DFT results

LAK on r2SCAN+rVV10 geometries gives F-doped 2H-WS2 (P63/mmc) with 2.08% of S sites substituted (7.7×10²⁰ cm⁻³) (3D bulk layered phase, charge-neutral ordered dopants, undoped r2SCAN+rVV10 cell, dopant site with only a mirror plane (m), no spin-orbit) (remark: not checked against measurements; another form is close in energy, and other methods may prefer it; one dopant per cell can't show mixed charge states) a number of free charge carriers in the host bands per impurity atom of 0.00. LAK on r2SCAN geometries predicts that rutile GeO2 (P42/mnm) with W at 2.08% of the Ge positions and a dopant density of 7.5 × 10²⁰ /cm³ (periodic neutral dopants, r2SCAN lattice of the undoped material, dopant site symmetry mmm, SOC not included) (remark: not checked against measurements; another form is close in energy, and other methods may prefer it; one dopant per cell can't show mixed charge states) has a number of free charge carriers in the host bands per impurity atom of 0.00. TASK on r2SCAN geometries gives GaN (P63mc) with Hg on 6.25% of the Ga sites (2.7×10²¹ cm⁻³) (periodic array of neutral dopants, at the undoped r2SCAN lattice, no spin-orbit coupling) (remark: not checked against measurements; one dopant per cell can't show mixed charge states) a number of free charge carriers in the host bands per impurity atom of 0.00. HSE06 on r2SCAN geometries gives In2O3:Bi (Ia-3, 6.25% of In sites, [Bi] = 1.9×10²¹ cm⁻³) (neutral impurity under periodic boundary conditions, site surrounded by 6 O, site-symmetry group -3, cell held at the undoped r2SCAN lattice, without spin-orbit coupling) (remark: not checked against measurements; another form is close in energy, and other methods may prefer it; one dopant per cell can't show mixed charge states) a number of free charge carriers in the host bands per impurity atom of 0.00. TASK on r2SCAN+rVV10 geometries gives 2H-WSe2 (P63/mmc) with Os on 4.17% of the W sites (6.7×10²⁰ cm⁻³) (bulk layered crystal, periodic array of neutral dopants, at the undoped r2SCAN+rVV10 lattice, site symmetry mm2, no spin-orbit coupling) (remark: not checked against measurements; one dopant per cell can't show mixed charge states) a number of free charge carriers in the host bands per impurity atom of 0.00. HSE06 on r2SCAN geometries predicts that bulk GaN (P63mc) in which chlorine occupies 6.25% of the nitrogen positions (impurity density 2.7×10²¹ cm⁻³) (regularly spaced neutral dopants, constrained to the pristine r2SCAN cell, no SO coupling) (remark: not checked against measurements; the structure may be peculiar to so small a cell; one dopant per cell can't show mixed charge states) has a number of free charge carriers in the host bands per impurity atom of 0.00. TASK on r2SCAN geometries predicts that crystalline Si3Ge (P-4m2) with 7.5×10²⁰ cm⁻³ of O impurities at 2.08% Si-site occupancy (ordered alloy, charge-neutral dopants repeated periodically, Si_2Ge_2-coordinated site, cell at the pristine-host r2SCAN lattice, site symmetry mm2 (C2v), spin-orbit omitted) (remark: not checked against measurements; one dopant per cell can't show mixed charge states) has a number of free charge carriers in the host bands per impurity atom of 0.00. LAK on r2SCAN geometries gives 4H-SiC (P63mc) with Mn on 6.25% of the C sites (3.0×10²¹ cm⁻³) (periodic array of neutral dopants, site beside 4 Si (hexagonal), at the undoped r2SCAN lattice, site symmetry m, no spin-orbit coupling) (remark: not checked against measurements; another form is close in energy, and other methods may prefer it; one dopant per cell can't show mixed charge states) a number of free charge carriers in the host bands per impurity atom of 0.00. r2SCAN predicts that N-doped 4H-SiC (P6₃mc, 0.781% of Si sites substituted, 3.8×10²⁰ cm⁻³) (dopants: neutral and periodic, site: quasi-cubic, neighbors: 4 C, lattice: undoped r2SCAN, site symmetry: m, SOC: off) (remark: not checked against measurements; another form is close in energy, and other methods may prefer it; one dopant per cell can't show mixed charge states) has a number of free charge carriers in the host bands per impurity atom of 0.00. TASK on r2SCAN geometries predicts that Al-doped 4H-SiC (P6₃mc, 0.781% of C sites substituted, 3.8×10²⁰ cm⁻³) (periodically repeated neutral dopants, k site coordinated by 4 Si, r2SCAN lattice constants of the pristine host, site symmetry 3m, no SOC) (remark: not checked against measurements; another form is close in energy, and other methods may prefer it; one dopant per cell can't show mixed charge states) has a number of free charge carriers in the host bands per impurity atom of 0.00. r2SCAN gives zinc-blende SiC (3C, F-43m) containing 7.6×10²⁰ Zn atoms/cm³ in place of 1.56% of the Si atoms (regularly spaced neutral dopants, constrained to the pristine r2SCAN cell, no SO coupling) (remark: not checked against measurements; one dopant per cell can't show mixed charge states) a number of free charge carriers in the host bands per impurity atom of 0.00. TASK on r2SCAN geometries predicts that orthorhombic Pmc2₁ MgZnO2 with Zr at 2.6×10²¹ cm⁻³ on 12.5% of Mg sites (ordered alloy, periodic neutral dopants, undoped r2SCAN lattice, site symmetry m, no SOC) (remark: not checked against measurements; the host is distorted throughout the cell; another form is close in energy, and other methods may prefer it; one dopant per cell can't show mixed charge states) has a number of free charge carriers in the host bands per impurity atom of 0.00. LAK on r2SCAN+rVV10 geometries gives W-doped 2H-MoS2 (P63/mmc) with 4.17% of Mo sites substituted (7.7×10²⁰ cm⁻³) (bulk layered material, ordered neutral dopants, lattice constants fixed at pristine r2SCAN+rVV10 values, SOC neglected) (remark: not checked against measurements) a number of free charge carriers in the host bands per impurity atom of 0.00. r2SCAN predicts that diamond (Fd-3m) with Si_C defects at a concentration of 5.5×10²¹ cm⁻³ (site fraction 3.12%) (regularly spaced neutral dopants, constrained to the pristine r2SCAN cell, no SO coupling) (remark: not checked against measurements) has a number of free charge carriers in the host bands per impurity atom of 0.00. HSE06 on r2SCAN geometries predicts that heavily doped SiGe (F-43m) with 1.56% substitution of Ge by Pb ([Pb] = 3.7×10²⁰ cm⁻³) (ordered alloy, periodic dopants in charge state q = 0, undoped lattice parameters from r2SCAN, w/o SOC) (remark: not checked against measurements) has a number of free charge carriers in the host bands per impurity atom of 0.00, a calculated bandgap of the undoped material of 1.092 eV and a calculated eigenvalue gap between occupied and empty bands of the doped system on the k-mesh used of 1.064 eV. TASK on r2SCAN geometries gives 4H-SiC (space group P6₃mc) in which Pb replaces 2.78% of the Si atoms (1.3×10²¹ cm⁻³) (neutral impurity under periodic boundary conditions, hexagonal-layer site surrounded by 4 C, site-symmetry group 3m, cell held at the undoped r2SCAN lattice, without spin-orbit coupling) (remark: not checked against measurements; another form is close in energy, and other methods may prefer it) a number of free charge carriers in the host bands per impurity atom of 0.00. LAK on r2SCAN geometries gives InGaZnO4 in the R3m structure with 11.1% Re occupancy of the Ga positions (dopant density 1.4×10²¹ cm⁻³) (Ga and Zn ordered into separate layers, periodic C_1h impurity centers in the neutral charge state, lattice vectors from r2SCAN before doping, SOC off) (remark: not checked against measurements; another form is close in energy, and other methods may prefer it; one dopant per cell can't show mixed charge states) a number of free charge carriers in the host bands per impurity atom of 0.00. HSE06 on r2SCAN geometries gives InGaZnO4 in the R3m structure with 11.1% B occupancy of the In positions (dopant density 1.4×10²¹ cm⁻³) (Ga and Zn ordered into separate layers, periodic C_1h impurity centers in the neutral charge state, lattice vectors from r2SCAN before doping, SOC off) (remark: not checked against measurements; another form is close in energy, and other methods may prefer it) a number of free charge carriers in the host bands per impurity atom of 0.00 and a calculated eigenvalue gap between occupied and empty bands of the doped system on the k-mesh used of 2.942 eV. HSE06 on r2SCAN+rVV10 geometries predicts that S-doped 2H-WSe2 (P63/mmc, 6.25% of Se sites substituted, 2.0×10²¹ cm⁻³) (bulk layered material, ordered neutral dopants, lattice constants fixed at pristine r2SCAN+rVV10 values, SOC neglected) (remark: not checked against measurements) has a number of free charge carriers in the host bands per impurity atom of 0.00, a calculated bandgap of the undoped material of 1.496 eV and a calculated eigenvalue gap between occupied and empty bands of the doped system on the k-mesh used of 1.500 eV. HSE06 on r2SCAN geometries gives Zn2SnO4 (P4122) with 25% Si substitution for Sn (3.1×10²¹ cm⁻³) (regularly spaced neutral dopants, constrained to the pristine r2SCAN cell, no SO coupling) (remark: not checked against measurements) a number of free charge carriers in the host bands per impurity atom of 0.00 and a calculated bandgap of the undoped material of 3.228 eV. HSE06 on r2SCAN geometries predicts that α-Ga2O3 (R-3c) with a 3.12% In fraction on the Ga sublattice (1.3×10²¹ cm⁻³) (regularly spaced neutral dopants, constrained to the pristine r2SCAN cell, no SO coupling) (remark: not checked against measurements) has a number of free charge carriers in the host bands per impurity atom of 0.00, a calculated bandgap of the undoped material of 4.616 eV and a calculated eigenvalue gap between occupied and empty bands of the doped system on the k-mesh used of 4.601 eV. HSE06 on r2SCAN geometries gives InAs (F-43m) with a substitutional antimony concentration of 1.1×10²¹ cm⁻³ (6.25% of the arsenic sublattice) (non-SOC calculation, ordered array of charge-neutral dopants, undoped r2SCAN+rVV10 cell parameters) (remark: not checked against measurements) a number of free charge carriers in the host bands per impurity atom of 0.00, a calculated bandgap of the undoped material of 0.377 eV and a calculated eigenvalue gap between occupied and empty bands of the doped system on the k-mesh used of 0.410 eV. TASK on r2SCAN geometries gives germanium-doped cubic SrTiO3 (space group Pm-3m), 6.25% Ti-site substitution, 1.0×10²¹ cm⁻³ (regularly spaced neutral dopants, constrained to the pristine r2SCAN cell, no SO coupling) (remark: not checked against measurements) a number of free charge carriers in the host bands per impurity atom of 0.00. LAK on r2SCAN geometries predicts that ZnO:Sr (P6₃mc) with [Sr] = 5.9×10²⁰ cm⁻³ (1.39% of Zn sites) (regularly spaced neutral dopants, constrained to the pristine r2SCAN cell, no SO coupling) (remark: not checked against measurements) has a number of free charge carriers in the host bands per impurity atom of 0.00.